Relaxed structures from a DFT study of Mg substituting for Ti at the (113) twin boundary in C54 TiSi2

They can include metastable forms and reference structures, such as a clean host or a free molecule. Learned potentials proposed many of the starting structures, and made any amorphous part.

A periodic cell (MgSi96Ti47), relaxed in r2SCAN with the first 20 atoms held:
144
Lattice="9.5151 0 0 3.6002 7.5218 0 0 0 28.5201" pbc="T T T"
Si 4.846 6.03 0.62
Si 9.604 6.03 0.62
Si 2.332 2.714 0.798
Si 7.089 2.714 0.798
Si 7.17 7.119 0.988
Si 11.927 7.119 0.988
Ti 4.736 3.611 1.325
Ti 9.494 3.611 1.325
Ti 1.089 0.76 1.959
Ti 5.847 0.76 1.959
Si 5.851 3.106 26.731
Si 10.609 3.106 26.731
Si 4.641 5.986 26.879
Si 9.398 5.986 26.879
Ti 3.598 1.864 27.319
Ti 8.355 1.864 27.319
Si 1.187 0.91 28.019
Si 5.945 0.91 28.019
Ti 2.397 4.916 28.019
Ti 7.155 4.916 28.019
Si 2.344 4.866 2.132
Si 7.103 4.867 2.13
Si 3.522 1.892 2.758
Si 8.279 1.891 2.759
Si 4.785 5.922 3.012
Si 9.546 5.92 3.012
Si 5.926 3.07 3.504
Si 10.682 3.069 3.508
Ti 11.89 7.05 3.668
Ti 7.133 7.052 3.664
Ti 3.528 4.156 4.302
Ti 8.286 4.156 4.3
Si 1.117 0.712 4.493
Si 5.876 0.716 4.49
Si 5.925 5.317 5.116
Si 10.678 5.312 5.121
Si 3.562 1.807 5.261
Si 8.324 1.807 5.263
Si 3.591 6.42 5.838
Si 8.351 6.422 5.831
Ti 10.683 2.945 6.047
Ti 5.922 2.951 6.038
Ti 2.34 0.047 6.629
Ti 7.101 0.044 6.618
Si 3.518 4.108 6.844
Si 8.282 4.114 6.836
Si 4.694 1.193 7.404
Si 9.453 1.187 7.418
Si 5.957 5.212 7.601
Si 10.729 5.203 7.616
Si 7.151 2.295 8.148
Si 2.393 2.304 8.177
Ti 3.553 6.354 8.386
Ti 8.326 6.363 8.377
Ti 4.741 3.449 8.975
Ti 9.493 3.441 8.983
Si 5.913 7.509 9.174
Si 10.671 7.519 9.164
Si 7.113 4.602 9.746
Si 2.321 4.6 9.828
Si 4.77 1.075 9.906
Si 9.535 1.068 9.938
Si 4.782 5.709 10.507
Si 9.58 5.685 10.47
Ti 2.364 2.228 10.722
Ti 7.108 2.258 10.672
Ti 7.124 6.818 11.325
Ti 11.914 6.802 11.311
Si 4.708 3.434 11.549
Si 9.506 3.355 11.505
Si 5.944 0.459 12.007
Si 1.161 0.465 12.138
Si 6.997 4.412 12.284
Si 2.554 4.366 12.444
Si 3.75 1.498 12.632
Si 8.386 1.512 12.631
Ti 4.721 5.62 13.057
Mg 9.358 5.571 13.159
Ti 5.996 2.537 13.745
Ti 10.674 2.634 13.779
Si 11.936 6.615 13.774
Si 6.936 6.726 13.788
Si 3.547 1.493 14.901
Si 8.295 1.493 14.892
Si 6.089 4.784 15.025
Si 1.182 0.368 15.21
Si 10.815 4.795 15.166
Si 5.96 0.442 15.402
Ti 3.658 3.908 15.577
Ti 8.427 3.869 15.706
Ti 7.287 6.761 16.248
Ti 12.05 6.759 16.227
Si 1.288 2.615 16.419
Si 6.052 2.666 16.43
Si 4.876 5.614 17.017
Si 9.595 5.665 17.044
Si 3.594 1.593 17.297
Si 8.341 1.591 17.299
Si 2.45 4.454 17.771
Si 7.202 4.475 17.815
Ti 1.246 0.457 17.934
Ti 5.999 0.483 17.994
Ti 4.839 3.364 18.584
Ti 9.603 3.366 18.578
Si 7.256 6.811 18.783
Si 12.009 6.801 18.77
Si 2.446 2.2 19.403
Si 7.212 2.214 19.413
Si 4.8 5.715 19.536
Si 9.559 5.71 19.556
Si 4.772 1.105 20.136
Si 9.54 1.091 20.11
Ti 2.439 4.569 20.32
Ti 7.197 4.573 20.34
Ti 6.021 7.471 20.912
Ti 10.78 7.473 20.907
Si 4.835 3.414 21.128
Si 9.591 3.408 21.123
Si 3.668 6.322 21.694
Si 8.424 6.328 21.703
Si 2.389 2.308 21.896
Si 7.146 2.307 21.901
Si 10.728 5.207 22.446
Si 5.967 5.213 22.455
Ti 4.793 1.155 22.669
Ti 9.552 1.152 22.66
Ti 3.609 4.07 23.268
Ti 8.368 4.069 23.266
Si 10.798 7.515 23.449
Si 6.04 7.52 23.452
Si 6.009 2.906 24.077
Si 10.765 2.904 24.074
Si 3.58 6.436 24.211
Si 8.338 6.434 24.214
Si 3.558 1.801 24.788
Si 8.316 1.799 24.785
Ti 6.006 5.252 24.984
Ti 10.764 5.252 24.982
Ti 1.206 0.699 25.59
Ti 5.964 0.698 25.588
Si 3.617 4.06 25.834
Si 8.375 4.059 25.834
Si 7.158 7.058 26.378
Si 11.915 7.058 26.376

A periodic cell (MgSi96Ti47), relaxed in r2SCAN with the first 20 atoms held:
144
Lattice="9.5151 0 0 3.6002 7.5218 0 0 0 28.5201" pbc="T T T"
Si 4.846 6.03 0.62
Si 9.604 6.03 0.62
Si 2.332 2.714 0.798
Si 7.089 2.714 0.798
Si 7.17 7.119 0.988
Si 11.927 7.119 0.988
Ti 4.736 3.611 1.325
Ti 9.494 3.611 1.325
Ti 1.089 0.76 1.959
Ti 5.847 0.76 1.959
Si 5.851 3.106 26.731
Si 10.609 3.106 26.731
Si 4.641 5.986 26.879
Si 9.398 5.986 26.879
Ti 3.598 1.864 27.319
Ti 8.355 1.864 27.319
Si 1.187 0.91 28.019
Si 5.945 0.91 28.019
Ti 2.397 4.916 28.019
Ti 7.155 4.916 28.019
Si 2.342 4.867 2.132
Si 7.099 4.867 2.132
Si 3.52 1.896 2.762
Si 8.278 1.895 2.761
Si 4.784 5.923 3.014
Si 9.541 5.923 3.014
Si 5.921 3.073 3.509
Si 10.679 3.073 3.509
Ti 7.129 7.054 3.667
Ti 11.887 7.053 3.669
Ti 3.522 4.162 4.306
Ti 8.28 4.162 4.304
Si 1.113 0.719 4.494
Si 5.871 0.72 4.493
Si 5.916 5.32 5.123
Si 10.674 5.32 5.124
Si 3.557 1.814 5.268
Si 8.316 1.813 5.269
Si 3.582 6.43 5.843
Si 8.339 6.43 5.838
Ti 5.917 2.955 6.046
Ti 10.674 2.954 6.048
Ti 2.332 0.054 6.63
Ti 7.089 0.055 6.63
Si 3.516 4.116 6.848
Si 8.272 4.117 6.846
Si 4.687 1.206 7.419
Si 9.443 1.203 7.423
Si 5.954 5.215 7.615
Si 10.71 5.217 7.613
Si 2.378 2.316 8.176
Si 7.134 2.32 8.175
Ti 3.548 6.37 8.388
Ti 8.303 6.376 8.378
Ti 4.728 3.462 8.997
Ti 9.487 3.458 8.991
Si 2.295 0.007 9.171
Si 7.055 0.009 9.171
Si 2.323 4.616 9.794
Si 7.077 4.625 9.794
Si 4.757 1.094 9.929
Si 9.513 1.091 9.937
Si 4.776 5.726 10.526
Si 9.523 5.729 10.502
Ti 2.33 2.262 10.711
Ti 7.085 2.274 10.711
Ti 7.13 6.839 11.303
Ti 11.878 6.837 11.315
Si 4.704 3.467 11.584
Si 9.468 3.465 11.565
Si 1.167 0.464 12.103
Si 5.924 0.48 12.091
Si 2.399 4.445 12.365
Si 7.21 4.435 12.39
Si 3.687 1.548 12.636
Si 8.446 1.543 12.621
Ti 9.446 5.668 13.034
Ti 4.697 5.659 13.077
Ti 5.973 2.61 13.746
Si 7.084 6.684 13.734
Ti 10.695 2.604 13.75
Si 11.809 6.659 13.756
Si 3.456 1.4 14.892
Si 8.296 1.468 14.886
Si 6.122 4.826 15.006
Si 10.717 4.85 15.03
Si 1.175 0.341 15.251
Si 5.937 0.388 15.26
Mg 3.645 3.929 15.392
Ti 8.407 3.869 15.637
Ti 7.302 6.733 16.222
Ti 12.058 6.742 16.231
Si 6.134 2.611 16.419
Si 10.722 2.62 16.385
Si 9.637 5.597 17.043
Si 4.903 5.618 17.067
Si 3.604 1.541 17.325
Si 8.344 1.58 17.288
Si 7.211 4.448 17.785
Si 2.462 4.461 17.795
Ti 6.016 0.441 17.936
Ti 1.255 0.465 17.945
Ti 9.632 3.345 18.571
Ti 4.864 3.353 18.575
Si 7.26 6.79 18.769
Si 12.023 6.786 18.773
Si 2.456 2.197 19.41
Si 7.22 2.187 19.403
Si 9.575 5.696 19.546
Si 4.806 5.712 19.551
Si 4.797 1.089 20.108
Si 9.547 1.079 20.119
Ti 2.457 4.56 20.335
Ti 7.2 4.56 20.319
Ti 6.04 7.462 20.913
Ti 10.791 7.465 20.905
Si 4.845 3.407 21.121
Si 9.609 3.4 21.122
Si 3.677 6.32 21.703
Si 8.435 6.313 21.696
Si 2.4 2.297 21.898
Si 7.159 2.297 21.897
Si 10.732 5.206 22.45
Si 5.982 5.206 22.45
Ti 4.8 1.145 22.657
Ti 9.559 1.15 22.666
Ti 3.617 4.065 23.263
Ti 8.377 4.062 23.261
Si 10.804 7.511 23.45
Si 6.047 7.513 23.451
Si 6.016 2.9 24.072
Si 10.774 2.902 24.074
Si 3.586 6.43 24.215
Si 8.344 6.428 24.211
Si 3.565 1.797 24.783
Si 8.322 1.796 24.785
Ti 6.01 5.248 24.984
Ti 10.767 5.248 24.984
Ti 1.21 0.697 25.588
Ti 5.968 0.696 25.588
Si 3.621 4.058 25.833
Si 8.378 4.058 25.832
Si 7.159 7.057 26.375
Si 11.917 7.057 26.378

A periodic cell (MgSi96Ti47), relaxed in r2SCAN with the first 20 atoms held:
144
Lattice="9.5151 0 0 3.6002 7.5218 0 0 0 28.5201" pbc="T T T"
Si 4.846 6.03 0.62
Si 9.604 6.03 0.62
Si 2.332 2.714 0.798
Si 7.089 2.714 0.798
Si 7.17 7.119 0.988
Si 11.927 7.119 0.988
Ti 4.736 3.611 1.325
Ti 9.494 3.611 1.325
Ti 1.089 0.76 1.959
Ti 5.847 0.76 1.959
Si 5.851 3.106 26.731
Si 10.609 3.106 26.731
Si 4.641 5.986 26.879
Si 9.398 5.986 26.879
Ti 3.598 1.864 27.319
Ti 8.355 1.864 27.319
Si 1.187 0.91 28.019
Si 5.945 0.91 28.019
Ti 2.397 4.916 28.019
Ti 7.155 4.916 28.019
Si 2.347 4.866 2.13
Si 7.104 4.867 2.128
Si 3.523 1.89 2.758
Si 8.282 1.891 2.756
Si 4.789 5.921 3.011
Si 9.547 5.922 3.01
Si 5.927 3.069 3.502
Si 10.685 3.068 3.505
Ti 7.135 7.049 3.663
Ti 11.894 7.05 3.663
Ti 3.531 4.154 4.298
Ti 8.288 4.156 4.293
Si 1.123 0.713 4.491
Si 5.879 0.714 4.487
Si 5.927 5.311 5.117
Si 10.684 5.312 5.112
Si 3.569 1.805 5.262
Si 8.324 1.811 5.255
Si 3.596 6.415 5.828
Si 8.354 6.422 5.828
Ti 5.93 2.946 6.038
Ti 10.688 2.947 6.043
Ti 2.348 0.042 6.623
Ti 7.104 0.047 6.611
Si 3.535 4.104 6.84
Si 8.282 4.112 6.832
Si 4.7 1.193 7.411
Si 9.463 1.183 7.393
Si 5.978 5.196 7.608
Si 10.729 5.212 7.596
Si 2.397 2.297 8.17
Si 7.156 2.306 8.153
Ti 3.575 6.356 8.362
Ti 8.32 6.364 8.369
Ti 4.748 3.435 8.996
Ti 9.509 3.448 8.964
Si 10.674 7.51 9.148
Si 5.925 7.506 9.17
Si 2.343 4.609 9.758
Si 7.109 4.606 9.792
Si 4.783 1.064 9.938
Si 9.505 1.085 9.882
Si 4.803 5.68 10.495
Si 9.556 5.713 10.484
Ti 2.373 2.245 10.701
Ti 7.12 2.25 10.685
Ti 7.155 6.783 11.321
Ti 11.903 6.822 11.287
Si 9.463 3.445 11.496
Si 4.717 3.436 11.583
Si 1.163 0.365 11.923
Si 5.977 0.442 12.106
Si 2.477 4.448 12.297
Si 7.303 4.361 12.519
Si 3.771 1.457 12.6
Si 8.4 1.483 12.615
Ti 4.749 5.639 13.045
Ti 9.527 5.617 13.035
Mg 1.253 2.487 13.696
Ti 5.936 2.592 13.775
Si 11.928 6.493 13.762
Si 7.158 6.569 13.765
Si 8.155 1.428 14.896
Si 3.676 1.46 14.908
Si 6.02 4.815 15.074
Si 10.75 4.786 15.098
Si 5.955 0.361 15.283
Si 1.248 0.304 15.382
Ti 3.638 3.913 15.645
Ti 8.381 3.892 15.585
Ti 7.301 6.748 16.244
Ti 12.03 6.755 16.241
Si 6.027 2.649 16.425
Si 1.291 2.672 16.433
Si 4.855 5.638 17.044
Si 9.607 5.608 17.067
Si 3.567 1.59 17.302
Si 8.352 1.595 17.292
Si 7.202 4.449 17.791
Si 2.436 4.458 17.819
Ti 1.233 0.475 17.974
Ti 5.995 0.465 17.965
Ti 4.835 3.359 18.587
Ti 9.597 3.358 18.601
Si 7.25 6.799 18.784
Si 12.006 6.802 18.785
Si 2.443 2.216 19.415
Si 7.202 2.203 19.406
Si 4.795 5.713 19.554
Si 9.559 5.706 19.562
Si 4.772 1.095 20.124
Si 9.528 1.102 20.135
Ti 2.438 4.574 20.347
Ti 7.194 4.568 20.33
Ti 6.018 7.473 20.913
Ti 10.774 7.472 20.917
Si 4.832 3.408 21.13
Si 9.591 3.412 21.139
Si 3.665 6.328 21.706
Si 8.416 6.324 21.706
Si 2.386 2.307 21.904
Si 7.144 2.308 21.901
Si 5.965 5.209 22.452
Si 10.721 5.213 22.459
Ti 4.791 1.153 22.666
Ti 9.55 1.154 22.671
Ti 3.606 4.071 23.27
Ti 8.362 4.07 23.272
Si 6.038 7.517 23.454
Si 10.796 7.518 23.456
Si 6.005 2.905 24.076
Si 10.764 2.906 24.08
Si 3.579 6.435 24.218
Si 8.338 6.435 24.217
Si 3.558 1.799 24.787
Si 8.314 1.801 24.789
Ti 6.007 5.252 24.985
Ti 10.764 5.252 24.987
Ti 1.204 0.699 25.591
Ti 5.962 0.699 25.591
Si 3.618 4.059 25.835
Si 8.374 4.06 25.837
Si 7.156 7.058 26.38
Si 11.914 7.058 26.38

A periodic cell (MgSi96Ti47), relaxed in r2SCAN with the first 20 atoms held:
144
Lattice="9.5151 0 0 3.6002 7.5218 0 0 0 28.5201" pbc="T T T"
Si 4.846 6.03 0.62
Si 9.604 6.03 0.62
Si 2.332 2.714 0.798
Si 7.089 2.714 0.798
Si 7.17 7.119 0.988
Si 11.927 7.119 0.988
Ti 4.736 3.611 1.325
Ti 9.494 3.611 1.325
Ti 1.089 0.76 1.959
Ti 5.847 0.76 1.959
Si 5.851 3.106 26.731
Si 10.609 3.106 26.731
Si 4.641 5.986 26.879
Si 9.398 5.986 26.879
Ti 3.598 1.864 27.319
Ti 8.355 1.864 27.319
Si 1.187 0.91 28.019
Si 5.945 0.91 28.019
Ti 2.397 4.916 28.019
Ti 7.155 4.916 28.019
Si 2.347 4.867 2.13
Si 7.104 4.867 2.131
Si 3.524 1.893 2.76
Si 8.281 1.893 2.76
Si 4.791 5.923 3.014
Si 9.548 5.923 3.013
Si 5.927 3.072 3.506
Si 10.684 3.073 3.506
Ti 7.138 7.052 3.666
Ti 11.895 7.053 3.666
Ti 3.531 4.161 4.301
Ti 8.288 4.161 4.3
Si 1.125 0.719 4.491
Si 5.883 0.718 4.491
Si 5.928 5.318 5.122
Si 10.686 5.32 5.121
Si 3.571 1.812 5.264
Si 8.329 1.813 5.263
Si 3.595 6.428 5.835
Si 8.353 6.428 5.836
Ti 5.933 2.953 6.044
Ti 10.69 2.954 6.042
Ti 2.348 0.052 6.624
Ti 7.106 0.054 6.625
Si 3.535 4.115 6.842
Si 8.29 4.115 6.84
Si 4.702 1.2 7.416
Si 9.461 1.202 7.413
Si 5.977 5.216 7.614
Si 10.736 5.218 7.613
Si 2.398 2.314 8.164
Si 7.157 2.314 8.167
Ti 3.572 6.372 8.378
Ti 8.329 6.37 8.378
Ti 4.756 3.453 8.985
Ti 9.513 3.457 8.979
Si 2.322 0.006 9.166
Si 7.085 0.005 9.172
Si 2.356 4.624 9.789
Si 7.114 4.619 9.794
Si 4.778 1.085 9.932
Si 9.534 1.089 9.926
Si 4.804 5.721 10.499
Si 9.557 5.728 10.503
Ti 2.351 2.275 10.693
Ti 7.11 2.271 10.699
Ti 7.15 6.825 11.307
Ti 11.908 6.825 11.32
Si 9.502 3.467 11.542
Si 4.733 3.461 11.555
Si 1.193 0.471 12.078
Si 5.956 0.464 12.106
Si 2.497 4.412 12.452
Si 7.27 4.413 12.455
Si 3.705 1.525 12.588
Si 8.482 1.556 12.597
Ti 4.758 5.666 13.026
Ti 9.531 5.654 13.042
Ti 5.949 2.613 13.743
Ti 10.695 2.588 13.739
Si 7.179 6.598 13.738
Si 11.927 6.571 13.786
Si 3.544 1.527 14.862
Si 8.247 1.466 14.851
Si 6.021 4.816 15.021
Si 10.755 4.787 15.036
Si 5.873 0.384 15.125
Si 1.283 0.401 15.194
Ti 3.608 3.946 15.579
Ti 8.385 3.886 15.569
Ti 7.27 6.754 16.209
Mg 12.091 6.709 16.341
Si 6.004 2.641 16.366
Si 10.735 2.624 16.383
Si 4.945 5.551 17.084
Si 9.542 5.566 17.073
Si 3.558 1.589 17.271
Si 8.318 1.644 17.285
Si 2.445 4.335 17.813
Si 7.194 4.423 17.776
Ti 1.227 0.437 17.943
Ti 5.98 0.45 17.909
Ti 4.849 3.327 18.577
Ti 9.588 3.353 18.59
Si 7.236 6.787 18.754
Si 12.003 6.798 18.881
Si 2.437 2.175 19.401
Si 7.201 2.183 19.408
Si 4.771 5.686 19.543
Si 9.551 5.701 19.565
Si 4.774 1.077 20.104
Si 9.52 1.096 20.124
Ti 2.423 4.551 20.323
Ti 7.184 4.56 20.327
Ti 6.009 7.453 20.894
Ti 10.761 7.471 20.934
Si 4.831 3.393 21.122
Si 9.583 3.398 21.135
Si 3.649 6.317 21.703
Si 8.407 6.312 21.703
Si 2.38 2.293 21.895
Si 7.139 2.306 21.9
Si 5.957 5.2 22.447
Si 10.713 5.21 22.452
Ti 4.789 1.143 22.655
Ti 9.544 1.148 22.667
Ti 3.602 4.063 23.263
Ti 8.357 4.067 23.27
Si 6.036 7.509 23.445
Si 10.795 7.511 23.464
Si 6 2.898 24.078
Si 10.76 2.9 24.077
Si 3.576 6.429 24.216
Si 8.333 6.432 24.215
Si 3.554 1.796 24.781
Si 8.31 1.799 24.788
Ti 6.003 5.247 24.98
Ti 10.762 5.246 24.984
Ti 1.203 0.696 25.588
Ti 5.957 0.698 25.592
Si 3.617 4.058 25.832
Si 8.374 4.059 25.834
Si 7.155 7.056 26.376
Si 11.912 7.056 26.38

A periodic cell (MgSi96Ti47), relaxed in r2SCAN with the first 20 atoms held:
144
Lattice="9.5151 0 0 3.6002 7.5218 0 0 0 28.5201" pbc="T T T"
Si 4.846 6.03 0.62
Si 9.604 6.03 0.62
Si 2.332 2.714 0.798
Si 7.089 2.714 0.798
Si 7.17 7.119 0.988
Si 11.927 7.119 0.988
Ti 4.736 3.611 1.325
Ti 9.494 3.611 1.325
Ti 1.089 0.76 1.959
Ti 5.847 0.76 1.959
Si 5.851 3.106 26.731
Si 10.609 3.106 26.731
Si 4.641 5.986 26.879
Si 9.398 5.986 26.879
Ti 3.598 1.864 27.319
Ti 8.355 1.864 27.319
Si 1.187 0.91 28.019
Si 5.945 0.91 28.019
Ti 2.397 4.916 28.019
Ti 7.155 4.916 28.019
Si 2.35 4.869 2.129
Si 7.107 4.869 2.128
Si 3.524 1.896 2.76
Si 8.282 1.898 2.759
Si 4.793 5.927 3.013
Si 9.548 5.931 3.009
Si 5.929 3.077 3.506
Si 10.686 3.075 3.501
Ti 7.142 7.057 3.668
Ti 11.9 7.058 3.664
Ti 3.533 4.164 4.3
Ti 8.291 4.17 4.294
Si 1.133 0.725 4.493
Si 5.885 0.728 4.488
Si 5.933 5.323 5.117
Si 10.692 5.323 5.101
Si 3.584 1.812 5.264
Si 8.339 1.824 5.255
Si 3.6 6.435 5.832
Si 8.366 6.44 5.835
Ti 10.702 2.963 6.032
Ti 5.938 2.962 6.05
Ti 2.348 0.061 6.639
Ti 7.114 0.074 6.614
Si 3.549 4.119 6.843
Si 8.287 4.121 6.827
Si 4.71 1.207 7.433
Si 9.466 1.222 7.412
Si 5.982 5.225 7.609
Si 10.723 5.246 7.568
Si 2.417 2.305 8.153
Si 7.171 2.327 8.189
Ti 3.592 6.387 8.362
Ti 8.359 6.368 8.39
Ti 9.522 3.481 8.946
Ti 4.778 3.448 8.989
Si 7.074 0.041 9.142
Si 2.304 0.029 9.191
Si 2.381 4.544 9.601
Si 7.131 4.585 9.764
Si 9.526 1.141 9.914
Si 4.843 1.077 9.964
Si 4.875 5.692 10.476
Si 9.479 5.699 10.538
Ti 2.379 2.295 10.711
Ti 7.133 2.251 10.784
Mg 11.938 6.76 11.29
Ti 7.161 6.87 11.319
Si 9.732 3.447 11.438
Si 4.661 3.471 11.545
Si 1.195 0.527 12.08
Si 5.929 0.455 12.27
Si 6.901 4.57 12.258
Si 3.675 1.529 12.661
Si 2.583 4.25 12.73
Si 8.286 2.868 13.114
Ti 9.39 5.529 13.088
Ti 4.652 5.735 13.075
Ti 5.86 2.669 13.787
Si 11.726 6.474 13.796
Si 7.063 6.667 13.777
Ti 10.712 2.532 13.851
Si 8.412 1.335 14.839
Si 3.49 1.459 14.932
Si 10.735 4.76 15.128
Si 5.99 4.853 15.073
Si 5.946 0.389 15.206
Si 1.202 0.321 15.339
Ti 8.369 3.821 15.637
Ti 3.595 3.889 15.609
Ti 7.303 6.729 16.248
Ti 12.043 6.697 16.265
Si 6.008 2.637 16.415
Si 1.265 2.603 16.465
Si 4.84 5.591 17.063
Si 9.581 5.586 17.068
Si 8.297 1.584 17.236
Si 3.574 1.559 17.321
Si 2.421 4.426 17.805
Si 7.177 4.426 17.799
Ti 5.979 0.436 17.936
Ti 1.22 0.434 17.98
Ti 4.821 3.336 18.592
Ti 9.568 3.329 18.598
Si 7.23 6.773 18.785
Si 11.989 6.783 18.787
Si 2.426 2.18 19.422
Si 7.194 2.171 19.398
Si 4.787 5.683 19.562
Si 9.547 5.681 19.561
Si 4.769 1.069 20.12
Si 9.508 1.077 20.131
Ti 2.427 4.544 20.342
Ti 7.183 4.54 20.333
Ti 6.007 7.45 20.915
Ti 10.764 7.449 20.915
Si 4.823 3.385 21.132
Si 9.581 3.388 21.137
Si 3.651 6.306 21.706
Si 8.407 6.303 21.704
Si 2.38 2.286 21.907
Si 7.136 2.288 21.897
Si 5.955 5.193 22.453
Si 10.712 5.195 22.457
Ti 4.786 1.134 22.666
Ti 9.542 1.137 22.671
Ti 3.598 4.056 23.27
Ti 8.355 4.056 23.271
Si 6.035 7.501 23.456
Si 10.792 7.504 23.456
Si 6.001 2.893 24.075
Si 10.757 2.895 24.079
Si 3.576 6.423 24.218
Si 8.332 6.423 24.217
Si 3.552 1.792 24.786
Si 8.307 1.794 24.788
Ti 6.004 5.241 24.986
Ti 10.762 5.243 24.986
Ti 1.2 0.694 25.59
Ti 5.957 0.693 25.59
Si 3.618 4.055 25.835
Si 8.374 4.055 25.836
Si 7.154 7.054 26.379
Si 11.912 7.055 26.379

A periodic cell (MgSi96Ti47), relaxed in r2SCAN with the first 20 atoms held:
144
Lattice="9.5151 0 0 3.6002 7.5218 0 0 0 28.5201" pbc="T T T"
Si 4.846 6.03 0.62
Si 9.604 6.03 0.62
Si 2.332 2.714 0.798
Si 7.089 2.714 0.798
Si 7.17 7.119 0.988
Si 11.927 7.119 0.988
Ti 4.736 3.611 1.325
Ti 9.494 3.611 1.325
Ti 1.089 0.76 1.959
Ti 5.847 0.76 1.959
Si 5.851 3.106 26.731
Si 10.609 3.106 26.731
Si 4.641 5.986 26.879
Si 9.398 5.986 26.879
Ti 3.598 1.864 27.319
Ti 8.355 1.864 27.319
Si 1.187 0.91 28.019
Si 5.945 0.91 28.019
Ti 2.397 4.916 28.019
Ti 7.155 4.916 28.019
Si 2.351 4.867 2.129
Si 7.108 4.864 2.134
Si 3.526 1.888 2.758
Si 8.282 1.893 2.758
Si 4.799 5.922 3.013
Si 9.552 5.921 3.009
Si 5.937 3.066 3.509
Si 10.694 3.069 3.497
Ti 7.147 7.046 3.672
Ti 11.903 7.05 3.662
Ti 3.542 4.154 4.292
Ti 8.297 4.155 4.303
Si 1.134 0.717 4.49
Si 5.889 0.709 4.492
Si 5.937 5.304 5.123
Si 10.697 5.312 5.106
Si 3.587 1.804 5.264
Si 8.339 1.805 5.258
Si 3.61 6.414 5.822
Si 8.372 6.413 5.84
Ti 10.708 2.947 6.032
Ti 5.941 2.934 6.058
Ti 2.358 0.039 6.631
Ti 7.122 0.044 6.614
Si 3.55 4.108 6.832
Si 8.313 4.093 6.846
Si 4.709 1.171 7.431
Si 9.483 1.19 7.397
Si 6 5.194 7.619
Si 10.754 5.203 7.583
Si 2.45 2.283 8.106
Si 7.181 2.288 8.175
Ti 8.369 6.331 8.394
Ti 3.607 6.363 8.364
Ti 4.783 3.414 8.976
Ti 9.525 3.437 9.002
Si 5.961 7.433 9.145
Si 10.705 7.491 9.171
Si 2.346 4.655 9.697
Si 7.134 4.594 9.803
Si 4.887 1.008 9.927
Si 9.451 1.026 9.898
Si 4.795 5.698 10.52
Si 9.616 5.681 10.531
Ti 7.126 2.236 10.718
Mg 2.276 2.275 10.717
Ti 11.949 6.748 11.344
Ti 7.162 6.805 11.343
Si 4.813 3.434 11.553
Si 9.382 3.469 11.61
Si 5.971 0.449 12.137
Si 1.195 0.394 12.299
Si 7.26 4.393 12.476
Si 3.73 1.502 12.641
Si 8.491 1.479 12.613
Si 2.561 4.409 12.724
Ti 4.818 5.574 13.039
Ti 9.556 5.646 13.054
Ti 5.92 2.591 13.768
Ti 10.677 2.6 13.794
Si 7.219 6.539 13.794
Si 12.035 6.605 13.815
Si 3.489 1.486 14.898
Si 8.256 1.506 14.887
Si 6.005 4.8 15.101
Si 10.769 4.826 15.095
Si 1.17 0.407 15.261
Si 5.945 0.383 15.28
Ti 3.601 3.925 15.579
Ti 8.367 3.924 15.594
Ti 7.23 6.773 16.25
Ti 11.98 6.79 16.264
Si 5.981 2.65 16.405
Si 10.746 2.668 16.417
Si 4.802 5.635 17.041
Si 9.56 5.638 17.054
Si 3.543 1.606 17.291
Si 8.296 1.619 17.291
Si 2.404 4.46 17.781
Si 7.161 4.457 17.784
Ti 1.193 0.478 17.947
Ti 5.953 0.478 17.955
Ti 4.805 3.367 18.582
Ti 9.561 3.372 18.585
Si 7.21 6.813 18.775
Si 11.966 6.814 18.783
Si 2.408 2.21 19.401
Si 7.166 2.212 19.403
Si 4.764 5.714 19.546
Si 9.521 5.717 19.551
Si 4.74 1.101 20.121
Si 9.498 1.102 20.12
Ti 2.405 4.573 20.324
Ti 7.161 4.574 20.326
Ti 5.987 7.474 20.907
Ti 10.745 7.477 20.911
Si 4.804 3.413 21.124
Si 9.562 3.413 21.126
Si 3.634 6.326 21.698
Si 8.39 6.327 21.7
Si 2.363 2.311 21.895
Si 7.121 2.312 21.897
Si 5.94 5.212 22.45
Si 10.699 5.213 22.449
Ti 4.771 1.156 22.661
Ti 9.529 1.156 22.661
Ti 3.586 4.072 23.266
Ti 8.343 4.072 23.267
Si 6.021 7.519 23.449
Si 10.78 7.518 23.45
Si 5.989 2.905 24.075
Si 10.747 2.905 24.074
Si 3.565 6.438 24.211
Si 8.323 6.438 24.212
Si 3.543 1.802 24.786
Si 8.3 1.801 24.786
Ti 5.997 5.253 24.981
Ti 10.754 5.252 24.98
Ti 1.193 0.7 25.589
Ti 5.95 0.7 25.589
Si 3.612 4.061 25.833
Si 8.37 4.061 25.833
Si 7.15 7.058 26.376
Si 11.908 7.057 26.378
